{"formula": "neutral complex [WO₂(C₆H₄NO₂)(OH)(H₂O)] in water", "case": "distorted octahedral, singlet, ligand bound by 1 carboxyl O and 1 ring N; ligand, in any protonation state: picolinate", "xc": "B3LYP-D4/C-PCM with no outer waters", "highest harmonic wavenumber [cm-1]": 3816}
{"formula": "aqueous [MnCl3(OH)]²⁻", "case": "tetrahedral, sextet", "xc": "B3LYP-D4/C-PCM with no outer waters", "highest harmonic wavenumber [cm-1]": 3812}
{"formula": "[NbF₅(OH)]− in water", "case": "octahedral, singlet", "xc": "B3LYP-D4/C-PCM with no outer waters", "highest harmonic wavenumber [cm-1]": 3850}
{"formula": "aqueous [ZnCl3(H2O)]⁻", "case": "tetrahedral, singlet", "xc": "B3LYP-D4/C-PCM with no outer waters", "highest harmonic wavenumber [cm-1]": 3814}
{"formula": "Fe(C₂H₅N₄)(OH)(H₂O)₄³⁺ (aq)", "case": "octahedral, sextet, ligand bound by 1 ring N, protonated at ring N ×2; ligand, in any protonation state: 3-amino-1,2,4-triazole", "xc": "B3LYP-D4/C-PCM with no outer waters", "highest harmonic wavenumber [cm-1]": 3812}
{"formula": "[CrF₄(H₂O)₂]− in water", "case": "octahedral, quartet", "xc": "B3LYP-D4/C-PCM with no outer waters", "highest harmonic wavenumber [cm-1]": 3818}
{"formula": "[Ru(C₄H₅O₄)(OH)(H₂O)₄]⁺ cation in water", "case": "octahedral, doublet, ligand bound by 1 carboxyl O, protonated at carboxyl O; ligand, in any protonation state: succinate", "xc": "B3LYP-D4/C-PCM with no outer waters", "highest harmonic wavenumber [cm-1]": 3792}
{"formula": "[Ta(O₂)(OH)₄(H₂O)]− in water", "case": "distorted pentagonal bipyramidal, singlet, ligand bound by 2 O; ligand, in any protonation state: peroxide", "xc": "B3LYP-D4/C-PCM with no outer waters", "highest harmonic wavenumber [cm-1]": 3830}
{"formula": "[Ni(C₂H₃N₃)(H₂O)₅]²⁺(aq)", "case": "octahedral, triplet, ligand bound by 1 ring N, protonated at ring N; ligand, in any protonation state: 1,2,4-triazole", "xc": "B3LYP-D4/C-PCM with no outer waters", "highest harmonic wavenumber [cm-1]": 3822}
{"formula": "[Mg(C₂H₄NO₂)(H₂O)₄]⁺ cation in water", "case": "octahedral, singlet, ligand bound by 1 amine N and 1 carboxyl O; ligand, in any protonation state: glycinate", "xc": "B3LYP-D4/C-PCM with no outer waters", "highest harmonic wavenumber [cm-1]": 3842}
{"formula": "[PbCl(H₂O)₃]⁺ cation in water", "case": "distorted seesaw, singlet", "xc": "B3LYP-D4/C-PCM with no outer waters", "highest harmonic wavenumber [cm-1]": 3825}
{"formula": "aqueous [Cd(NO3)(OH)(H2O)4]", "case": "distorted octahedral, singlet, ligand bound by 1 O; ligand, in any protonation state: nitrate", "xc": "B3LYP-D4/C-PCM with no outer waters", "highest harmonic wavenumber [cm-1]": 3827}
{"formula": "aqueous [TeO(HO2)2(OH)3]⁻", "case": "octahedral, singlet, ligand bound by 2 O, protonated at O ×2; ligand, in any protonation state: peroxide", "xc": "B3LYP-D4/C-PCM with no outer waters", "highest harmonic wavenumber [cm-1]": 3741}
{"formula": "[In(NH₃)₂(OH)(H₂O)₃]²⁺(aq)", "case": "distorted octahedral, singlet", "xc": "B3LYP-D4/C-PCM with no outer waters", "highest harmonic wavenumber [cm-1]": 3813}
{"formula": "[Mg(NH₃)(OH)(H₂O)₄]⁺ cation in water", "case": "octahedral, singlet", "xc": "B3LYP-D4/C-PCM with no outer waters", "highest harmonic wavenumber [cm-1]": 3843}
{"formula": "aqueous species [Zr(H₂O)₈]^4+", "case": "square antiprismatic, singlet", "xc": "B3LYP-D4/C-PCM with no outer waters", "highest harmonic wavenumber [cm-1]": 3806}
{"formula": "aqueous C6H5O7³⁻", "case": "singlet, protonated at alcohol O; ligand, in any protonation state: citrate", "xc": "B3LYP-D4/C-PCM with no outer waters", "highest harmonic wavenumber [cm-1]": 3556}
{"formula": "aqueous [CeF3(H2O)5]⁺", "case": "dodecahedral, singlet", "xc": "B3LYP-D4/C-PCM with no outer waters", "highest harmonic wavenumber [cm-1]": 3834}
{"formula": "neutral complex [As(C₂H₃O₂)(OH)₂] in water", "case": "trigonal pyramidal, singlet, ligand bound by 1 carboxyl O; ligand, in any protonation state: acetate", "xc": "B3LYP-D4/C-PCM with no outer waters", "highest harmonic wavenumber [cm-1]": 3752}
{"formula": "neutral complex [Ga(HO₂)₃(H₂O)₂] in water", "case": "trigonal bipyramidal, singlet, ligand bound by 3 O, protonated at O ×3; ligand, in any protonation state: peroxide", "xc": "B3LYP-D4/C-PCM with no outer waters", "highest harmonic wavenumber [cm-1]": 3776}
{"formula": "aqueous [WO2(C2H4NO2)(OH)(H2O)]", "case": "distorted octahedral, singlet, ligand bound by 1 O on N and 1 carbonyl O, protonated at amide N; ligand, in any protonation state: acetohydroxamate", "xc": "B3LYP-D4/C-PCM with no outer waters", "highest harmonic wavenumber [cm-1]": 3820}
{"formula": "aqueous [MoOF6]²⁻", "case": "pentagonal bipyramidal, singlet", "xc": "B3LYP-D4/C-PCM with no outer waters", "highest harmonic wavenumber [cm-1]": 970}
{"formula": "[GeCl₃(OH)₂]− in water", "case": "trigonal bipyramidal, singlet", "xc": "B3LYP-D4/C-PCM with no outer waters", "highest harmonic wavenumber [cm-1]": 3742}
{"formula": "aqueous [FeF3(OH)]²⁻", "case": "distorted tetrahedral, quintet", "xc": "B3LYP-D4/C-PCM with no outer waters", "highest harmonic wavenumber [cm-1]": 3817}
{"formula": "[La(HPO₄)(H₂O)₈]⁺ cation in water", "case": "capped square antiprismatic, singlet, ligand bound by 1 phosphoryl O, protonated at phosphoryl O; ligand, in any protonation state: phosphate", "xc": "B3LYP-D4/C-PCM with no outer waters", "highest harmonic wavenumber [cm-1]": 3841}
{"formula": "aqueous [Sc(C2H6O7P2)(H2O)5]⁺", "case": "capped trigonal prismatic, singlet, ligand bound by 2 phosphoryl O, protonated at alcohol O and phosphoryl O ×2; ligand, in any protonation state: 1-hydroxyethane-1,1-diphosphonate", "xc": "B3LYP-D4/C-PCM with no outer waters", "highest harmonic wavenumber [cm-1]": 3830}
{"formula": "[MoO₂(H₂PO₄)₂(OH)(H₂O)]− in water", "case": "distorted octahedral, singlet, ligand bound by 2 phosphoryl O, protonated at phosphoryl O ×4; ligand, in any protonation state: phosphate", "xc": "B3LYP-D4/C-PCM with no outer waters", "highest harmonic wavenumber [cm-1]": 3800}
{"formula": "aqueous [Ti(C4H6NO4)(OH)3(H2O)]", "case": "distorted octahedral, singlet, ligand bound by 1 amine N and 1 carboxyl O, protonated at carboxyl O; ligand, in any protonation state: L-aspartate", "xc": "B3LYP-D4/C-PCM with no outer waters", "highest harmonic wavenumber [cm-1]": 3815}
{"formula": "aqueous [Cu(C3H4N2)(OH)]", "case": "linear, singlet, ligand bound by 1 ring N, protonated at ring N; ligand, in any protonation state: pyrazole", "xc": "B3LYP-D4/C-PCM with no outer waters", "highest harmonic wavenumber [cm-1]": 3800}
{"formula": "[Cu(C₄H₅NO₄)(H₂O)]− in water", "case": "distorted T-shaped, singlet, ligand bound by 1 amine N and 1 carboxyl O; ligand, in any protonation state: iminodiacetate", "xc": "B3LYP-D4/C-PCM with no outer waters", "highest harmonic wavenumber [cm-1]": 3794}
{"formula": "aqueous [Cu(C6H12NO4)(H2O)]", "case": "roughly tetrahedral, singlet, ligand bound by 1 alcohol OH, 1 amine N and 1 carboxyl O, protonated at alcohol O and coordinated alcohol O; ligand, in any protonation state: bicinate", "xc": "B3LYP-D4/C-PCM with no outer waters", "highest harmonic wavenumber [cm-1]": 3798}
{"formula": "aqueous [Cu(C3H2O4)2(H2O)]³⁻", "case": "T-shaped, singlet, ligand bound by 2 carboxyl O; ligand, in any protonation state: malonate", "xc": "B3LYP-D4/C-PCM with no outer waters", "highest harmonic wavenumber [cm-1]": 3486}